Computed values

* SnS₂ (stannic sulfide), freestanding sheet, ε_biax = +1.5% in plane: HSE06@PBE IP 7.47 eV
* SnO (tin(II) oxide), freestanding sheet, ε_biax = +6% in plane: PBE IP 5.01 eV
* BiBr₅ISb, freestanding sheet, ε_biax = +2.25% in plane: HSE06@PBE (remark: doubtful) IP 7.35 eV
* Bi2Sb4Se6Te3, sheet, -2.4% biaxial strain in its plane: PBE IP 5.47 eV